DFT results

With PBEsol, we obtain for the band of the bend of OH bonded to Ga (2 modes per cell) at the reacting site before the step O-H* + O-SiH2(NHtBu)* → (O)2SiH2* + tBuNH2 (earlier: SiH2(NHtBu)2 binds at O-H and loses NHtBu as tBuNH2) on amorphous InGaZnO$_{4}$ surface carrying 6.9 × 10¹⁴ OH/cm² (1.2 nm² cell) (remark: not checked against measurements; one small patch, and a learned potential made the glass) an IR intensity per cell from the dynamic dipole normal to the surface of 1.7 km/mol.

Calculations on a Zn atom (bonded to 4 O; 2.91 Å from the defect) at an O vacancy holding one H (charge +1; as H on metal; the missing O was bonded to 1 Ga and 3 Zn; nearest metals Zn at 1.8 Å, Zn at 1.8 Å, Zn at 2.7 Å, Zn at 2.9 Å and Ga at 2.9 Å) in amorphous In-Ga-Zn-O (In:Ga:Zn = 1:3:6) with HSE06 on r²SCAN geometries (remark: such values missed their lab check; a learned potential made the glass; includes a lasting rearrangement of the glass; the sign means little, as η is near 1) yield a ⁶⁷Zn quadrupolar coupling constant C_Q of -12.4 MHz.

With HSE06 on r²SCAN geometries, we obtain for an O atom (bonded to 3 In; 3.49 Å from the defect) at an O vacancy holding one H (charge +1; as H on metal; the missing O was bonded to 3 In and 1 Zn; nearest metals Zn at 1.8 Å, In at 2.2 Å, In at 2.3 Å, In at 2.8 Å and In at 2.9 Å) in amorphous In-Zn oxide (In:Zn = 1:1) (remark: such values missed their lab check; a learned potential made the glass) a ¹⁷O QCC (C_Q) of 5.99 MHz.

Calculations on carbon substituting for oxygen together with added hydrogen near the amorphous HfO$_{2}$/amorphous InGa$_{3}$Zn$_{2}$O$_{8}$ interface (6.8 Å into the amorphous InGa3Zn2O8 from interface 2) with TASK (remark: one site in one model; a metastable level in HSE06; includes a wider rearrangement of the stack; an unsure charge correction; the same calculation in HSE06 missed its lab check) yield an E(+4/+3) − E$_{V}$, with E$_{V}$ of amorphous InGa$_{3}$Zn$_{2}$O$_{8}$ of 1.33 eV.

With HISS, we obtain for V_S near the a-Al$_{2}$O$_{3}$/1L-MoS$_{2}$ interface (1.5 Å into the monolayer MoS2 from interface 1) (remark: one site in one model; shallow levels aren't counted; a broken-symmetry spin state) a stable charge state with the Fermi level at the VBM of monolayer MoS$_{2}$ of 1 e and an energetically most favourable defect charge with the Fermi level at the CB edge of a single MoS$_{2}$ layer of -2 e.

Calculations on Zn diffusion along the (11$\bar{2}$2)[1$\bar{1}$00] symmetric tilt grain boundary in hcp Ru with PBEsol (remark: the same calculation in r2SCAN missed its lab check) yield a substitutional zinc energy relative to the most stable zinc state there of 0.00 eV and an excess energy of the Zn_Ru–V_Ru defect complex over the most favorable Zn state there of 2.30 eV.

Calculations on the reactant complex of the gas-phase abstraction Rh(MeCp)(chd) + O → Rh(cyclo[CH2CHCHCHCHCH])(MeCp) + OH (triplet; chd: 1,3-cyclohexadiene) with PW6B95-D3(BJ)//ωB97X-D3(BJ) (remark: not checked against measurements) yield a relative enthalpy at 298 K (vs. separated reactants) of -176.1 kJ mol⁻¹.

With PBEsol, we obtain for the band of the Si-C stretch of CH2 bonded to C and Si (one mode per cell) at the reacting site after the step O-H* + Si(nPr)Cl3 → O-Si(nPr)Cl2* + HCl on hydroxylated monoclinic HfO2(-111), with 2.3 terminal OH and 2.3 bridging OH per nm² (1.3 nm² cell) (remark: the product may have lower forms) an average length of the stretching bonds of 1.895 Å.

Calculations on the reaction Si-O + H2 → Si-H + H-O of one molecule with one Si-O bond in amorphous La$_{2}$Si$_{2}$O$_{7}$ network (at one 1.61 Å bond picked as typical, with the attacked Si bonded to 4 O, and the leaving O to 1 Si and 2 La at angles of 100° and 143° to the bond) with r²SCAN on r²SCAN+rVV10 geometries (remark: barely checked against measurements; a learned potential made the glass; probably about 0.2 eV too low, to judge by coupled cluster on molecules; the search is unsure in glasses with a metal; includes the molecule's move from another atom, where it may react more easily; the attacked bond doesn't fully break) yield a ΔE‡ relative to the molecule's lowest minimum beside the bond of 1.74 eV.

With r²SCAN+rVV10//rev-vdW-DF2, we obtain for Ni(CH$_{2}$CHCH$_{2}$)$_{2}$_ads → Ni(CH$_{2}$CHCH$_{2}$)(CH$_{2}$CHCH)_ads + H_ads on aluminum-terminated Ni$_{2}$Al$_{3}$(10$\bar{1}$1) (remark: this method puts whole depositions too far uphill) an energy of reaction with all species adsorbed separately of -0.81 eV.

With ωB97X-D3(BJ), we obtain for the gas-phase protolysis MoOF4 + (CH3)3CNH2 → MoO((CH3)3CNH)F3 + HF a d(Mo-F) for the reacting bond of reactant 1 of 1.84 Å, a Mayer bond order of the reacting Mo-F bond in the first reactant of 0.90, a q(Mo) (Hirshfeld, reactant 1) of 1.13 e, a H–N bond length (reacting bond, second reactant) of 1.02 Å and a MBO(H–N) for the reacting bond in the second reactant of 0.99.

Calculations on H in an interstitial position (H$_{i}$) in theta-alumina (net spin 0 μB at charge +1 and 1 μB at charge 0) with HISS (remark: one charge is never the lowest (negative U)) yield a ΔQ (+1/0) of 1.94 amu^½ Å and a ΔR$_{max}$ between charge states +1 and 0 of 0.58 Å.